Computed values

trirutile MgSb₂O₆ | r2SCAN | energy spacing of the two uppermost valence bands 0.35 eV
C7H8N2S (P21/c) | r2SCAN+rVV10 | ⟨q_Bader⟩(C) 0.16 e | ⟨q_Bader⟩(H) 0.21 e | ⟨q_Bader⟩(N) -1.32 e | ⟨q_Bader⟩(S) -0.16 e
AgPt₃Ba₂Si₄ (P4̄m2, No. 115) | r2SCAN | imaginary part of the interband dielectric function at 3 eV 6.8 | imaginary part of the interband dielectric function at 5 eV 6.6
MoNbSr₂O₆ (Fm3̄m, No. 225) | r2SCAN+U | heat of formation -3.01 eV/atom
AgIrSrGe (P4/nmm, No. 129) | r2SCAN | ratio of absorption cross-section to particle volume for a small sphere suspended in water at wavelengths of 400 to 700 nm 23 μm²/μm³ | ratio of absorption cross-section to particle volume for a small sphere suspended in water at wavelengths of 700 to 1350 nm 7.6 μm²/μm³
Ir₂RuV₃ (P4/mmm, No. 123) | r2SCAN | heat of formation -0.43 eV/atom
Al₂Zn₃La₃ (Cmcm, No. 63) | r2SCAN | ⟨q_Bader⟩(La) 1.21 e | ⟨q_Bader⟩(Zn) -1.08 e | ⟨q_Bader⟩(Al) -0.19 e
SrFe₂(PO₄)₂·2H₂O (C2/m, No. 12) | r2SCAN+U | principal component of the electric field gradient at the phosphorus site -1.18 ×10²¹ V/m² | η of the EFG at P 0.41
NiRaF₄ (Cmc2₁, No. 36) | r2SCAN+U | volume per atom 14.9 A^3/atom
Ni₆Co₂Cr (Fmmm, No. 69) | r2SCAN (remark: metallic, and in good metals electrons carry most of the heat) | bulk-to-shear modulus ratio 1.86 | longitudinal sound velocity 6.18 km/s | transverse sound velocity 3.46 km/s | Debye velocity 3.85 km/s | Debye temperature T_D 519 K | minimum lattice thermal conductivity 1.5 W/m-K
VUF₆ (Fm3̄m, No. 225) | HSE06 | calculated min. direct gap 2.09 eV
C₆H₁₆N₂O₇P₂Zn (P1̄, No. 2) | r2SCAN+rVV10 | volume per atom 8.3 A^3/atom